Computed values

CaV2O2F8 in C2/m by r2SCAN+rVV10 => hole density of states mass 11 m_e, effective density of valence states at 300 K 8.9e+20 per cm³, distance to the next valence band 0.00 eV
LaCuZnAs2 in P3m1 by r2SCAN shifted to the HSE06 gap => computed onset above band gap 0.76 eV, onset of direct absorption at 10 per μm 1.57 eV, direct absorption at 589 nm 46 per μm, efficiency of an ideal solar cell 0.5 μm thick by direct absorption 7.2 %